{"compound": "anatase TiO₂ co-doped with 3 P and 1 Li on Ti sites per 16 formula units", "system": "most stable of the configurations tested, unstressed, P1 space group, axes in the ideal anatase setting with a ≤ b", "method": "PBEsol on r²SCAN+rVV10 geometries", "remark": "not checked against measurements", "mean Born effective charge Z*_aa of Li [e]": 1.03, "site-averaged b-axis Born effective charge of lithium [e]": 1.28, "mean Z*_cc(Li) [e]": 1.42, "mean Born effective charge Z*_aa of O [e]": -2.64, "site-averaged b-axis Born effective charge of oxygen [e]": -2.56, "mean Z*_cc(O) [e]": -2.34}
{"compound": "sublimation Fe2(C4H14NSi2)4(s) → Fe2(C4H14NSi2)4(g) (C4H14NSi2 has SMILES C[SiH](C)[N-][SiH](C)C)", "system": "P-1 phase, molecular solid, 1 formula unit in each primitive cell", "method": "r²SCAN+rVV10//rev-vdW-DF2", "remark": "the same calculation in rev-vdW-DF2 missed its lab check on differences between like compounds; the crystal's bond lengths may be wrong, to judge by measurements", "enthalpy of sublimation at 298 K [kJ/mol]": 162.5}
{"compound": "hydroxylated α-cristobalite SiO₂(101) (single silanols, 4.9 OH/nm²)", "system": "reaction Zr-O-H* + TiCl4 → Zr-O-TiCl3* + HCl (next cycle's ligand exchange; following O-H* + ZrCl4 → O-ZrCl3* + HCl and then O-ZrCl3* + H2O → O-ZrCl2(OH)* + HCl and then O-ZrCl2(OH)* + H2O → O-ZrCl(OH)2* + HCl and then O-ZrCl(OH)2* + H2O → O-Zr(OH)3* + HCl; the grafted Zr is bonded to one O and one OH of the surface), in-plane supercell area of 1.63 nm²", "method": "transition-state theory on r²SCAN+rVV10", "remark": "this method missed its lab check on barriers; other bonds change too; the products lie above the transition state", "log10 of the reaction rate per free site (s⁻¹) from the gas phase at 1 Torr and 400 °C": 4.2, "base-10 logarithm of the forward reaction rate constant (s⁻¹) from the adsorbed complex at 100 °C": -1.0, "base-10 logarithm of the forward reaction rate constant (s⁻¹) from the adsorbed complex at 200 °C": 1.9, "base-10 logarithm of the forward reaction rate constant (s⁻¹) from the adsorbed complex at 300 °C": 3.7, "base-10 logarithm of the forward reaction rate constant (s⁻¹) from the adsorbed complex at 400 °C": 5.0}
{"compound": "HBr-induced splitting of In(OH)₂(H₂O)-NH₂ (InN model cluster) at its In–N bond under aqueous conditions", "system": "via initial addition of the incoming ligand to the metal, 1 M etchant as a preformed complex, 3 added explicit waters", "method": "PBE0-D3(BJ)/SMD//B3LYP-D4", "remark": "this method missed its lab check; the change with temperature is unreliable; the metal has fewer neighbors than in many solids, so may react far more easily than its film; the metal may hold too few waters; ωB97M-V's barriers on metals are below measured ones", "log10 of the per-bond transition state theory rate in s⁻¹ at 80 °C with 1 M preformed etchant complex": 6.1}
{"compound": "V adatom on Pt(100)", "method": "transition-state theory on r²SCAN+rVV10", "remark": "this method missed its lab check on barriers; functionals disagree on its spin", "Γ_hop per path in the easiest direction at 25 °C [s⁻¹]": 3.7e-11, "Γ_hop per path in the easiest direction at 100 °C [s⁻¹]": 1.7e-06, "Γ_hop per path in the easiest direction at 250 °C [s⁻¹]": 0.35, "Γ_hop per path in the easiest direction at 400 °C [s⁻¹]": 310}
{"compound": "interfacial Ta in the Rh(111)/SiO₂(0001) coincidence interface (crystalline SiO₂, α-quartz structure, O-terminated)", "system": "0.81 nm² of interface per solute atom, surface cell ratio 13:4, relative rotation 13.9°, residual SiO₂ strain -1.5% / -1.5%", "method": "PBEsol", "remark": "the same calculation in r2SCAN missed its lab check; an idealized interface, with no sites tried inside the SiO2; may depend strongly on the coverage; the fracture surfaces are metastable; the bare oxygen-rich face may have a lower form", "change in Griffith work of interfacial separation per solute atom (Rice-Wang, negative if embrittling), solute on the rhodium fracture surface [eV]": 2.06}
{"compound": "Ta4N3", "space_group": "I4/mmm", "system": "interstitial Si, vacancy-ordered rock-salt structure", "method": "PBEsol on r²SCAN geometries", "remark": "not checked against measurements", "heat of solution of Si from bulk silicon [eV]": 3.66}
{"compound": "reaction Mo((CH₃)₃CN)2(N(CH₃)₂)2* → Mo((CH₃)₃CN)2(CH₃NCH₂)(N(CH₃)₂)* + H* on Mo(321) precovered with 5.4 Al per nm²", "system": "in-plane cell area 1.67 nm²", "method": "optB88-vdW//rev-vdW-DF2", "remark": "the same calculation in rev-vdW-DF2 missed its lab check on clean surfaces' barriers", "activation energy from the adsorbed reactant [eV]": 0.57, "transition-state energy referenced to the vapour-phase reactant [eV]": -2.46}
{"compound": "the gas-phase protolysis Ti(N(CH3)2)2Cl2 + N2H4 → Ti(N(CH3)2)(NH2NH)Cl2 + HN(CH3)2", "method": "transition-state theory with Eckart tunneling on r²SCAN-D4//ωB97X-D3(BJ)", "remark": "the same calculation in ωB97M-V missed its lab check on rates", "log10 rate constant (cm3 molecule-1 s-1, 100 °C, high-P limit)": -18.1, "log10 rate constant (cm3 molecule-1 s-1, 200 °C, high-P limit)": -17.7, "log10 rate constant (cm3 molecule-1 s-1, 300 °C, high-P limit)": -17.3, "log10 rate constant (cm3 molecule-1 s-1, 400 °C, high-P limit)": -17.0}
{"compound": "mono-F-terminated Ge(111), one F per top-layer Ge", "system": "etch step (*Ge)2GeF2 + Cl2(g) → (*Ge)GeClF2 + *GeCl (Cl2 breaking the Ge-Ge back bond; once the site has reacted with 1 F2), surface area of 1.25 nm² per cell", "method": "r²SCAN+rVV10", "remark": "an adsorbed atom starts beneath the surface", "Ge-Cl distance at the transition state (a bond that the reaction forms, shorter of two) [Å]": 2.69, "Ge-Cl distance at the transition state (a bond that the reaction forms, longer of two) [Å]": 3.83, "r‡(Cl-Cl), bond cleaved in the reaction [Å]": 2.26, "r‡(Ge-Ge), bond cleaved in the reaction [Å]": 3.09, "lower bound on the imaginary frequency of the transition state [cm-1]": 61}
{"compound": "interstitial oxygen near the interface between amorphous Al₂O₃ and the underlying amorphous In₃GaZn₂O₈", "system": "d = 2.3 Å from interface 1 into the a-Al₂O₃, bonded to 2 O (charge +2), bonded to 1 Al, 1 In and 1 Zn (charge -2)", "method": "HSE06", "remark": "one site in one model; its depth differs with its charge; this method missed its lab check", "A_iso(17O) of the atom with the highest spin population, q = +1 [MHz]": -52.3}
{"compound": "a-In–Ga–Zn–O with cation ratio In:Ga:Zn = 2:1:3", "system": "O atom (bonded to 1 In and 3 Zn; 3.20 Å from the defect) at an O vacancy holding two H (charge 0; as two H on metals; the missing O was bonded to 4 In; nearest metals In at 2.2 Å, In at 2.3 Å, In at 2.4 Å, In at 2.8 Å and Zn at 3.0 Å)", "method": "r2SCAN", "remark": "not checked against measurements; a learned potential made the glass; with the core hole its sign may differ", "initial-state contribution to the O 1s binding energy shift from the average over O atoms in the defect-free film [eV]": 0.01, "initial-state O 1s core-level binding energy shift relative to the same atom in the defect-free structure [eV]": 0.04}
{"compound": "trigonal Ta₂C", "space_group": "P-3m1", "system": "Nb in solid solution, chemical-potential range limited by precipitation of the pure elements or by vacancies forming spontaneously, without other compounds as competing phases", "method": "RPBE on r²SCAN geometries", "remark": "the same calculation in r2SCAN missed its lab check", "activation energy for Ta-vacancy-mediated diffusion at equilibrium under Ta-rich conditions, referenced to the most stable site [eV]": 8.17, "equilibrium activation energy Q for diffusion via Ta vacancies in the C-rich limit, measured from its lowest-energy site [eV]": 7.18}
{"compound": "HfO₂(001) (monoclinic, clean surface)", "system": "ordered monolayer of the thiol C6HF5S (R-SH → RS* + H*, R = pentafluorophenyl, H* on a surface anion)", "method": "rev-vdW-DF2", "remark": "not checked against measurements; the surface may rebuild to a lower form; a small difference, which magnifies errors; at one density or more, includes a rearrangement of the surface", "differential reaction energy per molecule from 2.53 to 3.79 molecules/nm² (negative = favorable) [eV]": -1.3}
{"compound": "HF₂⁻ attack on SiH(OSiH₃)₂–OSiH₃ (molecular model of HSQ) in water with cleavage of the Si–O bond", "system": "3 additional explicit water molecules, 1 M etchant, associative mechanism", "method": "LC-ωPBE-D3(BJ)/SMD//B3LYP-D4", "remark": "this method missed its lab check; the change with temperature is unreliable", "log10 of the Eyring rate constant per bond (s⁻¹) at 80 °C and 1 M etchant": 3.0}
{"compound": "bare Ru(0001)", "system": "band of the rock of CH3 bonded to C (mixed with the twist of CH2 bonded to C and Zn; the highest in wavenumber of 4 such; one mode per cell) at the reacting site before the step ZnEt* → Zn* + Et* (earlier: ZnEt2 dissociates at its bond to Et), 1.0 nm² cell", "method": "rev-vdW-DF2", "remark": "not checked against measurements", "infrared intensity per cell for polarization perpendicular to the surface [km/mol]": 0.0}